Simulation summary

TaAl3 (space group I4/mmm) (D022 structure, in shear on (110) along [1-11], other stresses relaxed) was studied in r²SCAN, where its separation of the tantalum–aluminum neighbours most extended by the load when sheared to 0% strain equals 2.861 Å, its separation of the tantalum–aluminum neighbours most extended by the load when sheared to 1.4% strain equals 2.879 Å, its separation of the tantalum–aluminum neighbours most extended by the load when sheared to 3.5% strain equals 2.908 Å, its separation of the tantalum–aluminum neighbours most extended by the load when sheared to 7% strain equals 2.962 Å, its separation of the tantalum–aluminum neighbours most extended by the load when sheared to 10.5% strain equals 3.021 Å and its separation of the tantalum–aluminum neighbours most extended by the load when sheared to 14% strain equals 3.087 Å.